{"formula": "a free-standing (-111) film of 5 cation layers cut from monoclinic (P21/c) Hf0.5Zr0.5O2", "case": "Hf and Zr in alternate planes, 1×2 cell, bare", "xc": "r2SCAN+rVV10", "remark": "not checked against measurements", "mean cation–O bond length for 2-coordinate O at the surface [Å]": 1.98, "avg. Bader charge of surface O (CN = 2) [e]": -1.21, "mean cation–O bond length for 3-coordinate O at the surface [Å]": 2.14, "avg. Bader charge of surface O (CN = 3) [e]": -1.33, "mean cation–O bond length for 4-coordinate O at the surface [Å]": 2.19, "avg. Bader charge of surface O (CN = 4) [e]": -1.36}
{"formula": "freestanding (001)-oriented HfO2 thin film 6 cation layers thick, cut from the ferroelectric orthorhombic Pca2_1 phase", "case": "polar direction c, strained +3% along both in-plane directions, compensating ions added per 28 Å² cell: 1 OH⁻ on the positive side, 1 H⁺ on the negative side", "xc": "r2SCAN+rVV10", "remark": "not checked against measurements", "⟨M–O⟩ bond length of 2-coordinated O at the positive polar (P⁺) termination [Å]": 2.05, "mean Bader partial charge on oxygen atoms bridging 2 cations at the face toward which the polarization points [e]": -1.31, "⟨M–O⟩ bond length of 3-coordinated O at the positive polar (P⁺) termination [Å]": 2.16, "mean Bader partial charge on oxygen atoms bridging 3 cations at the face toward which the polarization points [e]": -1.27, "⟨M–O⟩ bond length of 4-coordinated O at the positive polar (P⁺) termination [Å]": 2.24, "mean Bader partial charge on oxygen atoms bridging 4 cations at the face toward which the polarization points [e]": -1.36}
{"formula": "slab model of the monoclinic ZrO2 (111) surface (P21/c, free-standing, 5 cation layers)", "case": "uncapped, biaxial strain: -1.5%", "xc": "r2SCAN+rVV10", "remark": "not checked against measurements", "mean cation–O bond length for 2-coordinate O at the surface [Å]": 2.00, "avg. Bader charge of surface O (CN = 2) [e]": -1.26, "mean cation–O bond length for 3-coordinate O at the surface [Å]": 2.14, "avg. Bader charge of surface O (CN = 3) [e]": -1.33, "mean cation–O bond length for 4-coordinate O at the surface [Å]": 2.21, "avg. Bader charge of surface O (CN = 4) [e]": -1.35}